Simulation summary

Compound  Space group  Method  Result
BiVO4  Pnna  r²SCAN  calculated band-gap energy 2.48 eV
Pb5S6Sn  C2/m  r²SCAN+rVV10  energy above the hull (EAH) 19 meV per atom; E_coh per atom 3.75 eV per atom; crystallographic density Dx 7.20 g/cm³; ΔEf with SOC -0.529 eV per atom
CuGa2Pd4Sc  P4/mmm  r²SCAN  R(450 nm) 48 %; R(550 nm) 47 %; R(633 nm) 44 %; R(650 nm) 44 %
As2BaO8Zn2  P21/c  r²SCAN  bandgap (r2SCAN, SOC not included) 3.88 eV
CuLaO5SrTl  P4mm  HSE  calculated band-gap energy 1.71 eV
orthorhombic scandium tungstate  -  r²SCAN  incompressibility 35 GPa
Ge2InYb2  P4/mbm  r²SCAN  reflection dip wavelength λ_dip 390 nm; R at the reflectance dip 46 %
Sr4CoNbO8  Cmmm  r²SCAN+U  dE_g/dP 31.8 meV/GPa; calculated band gap volume deformation potential -4.45 eV; calculated hydrostatic deformation potential of the lowest direct gap (dE/d ln V) -4.45 eV; bulk modulus −V(∂P/∂V) 140 GPa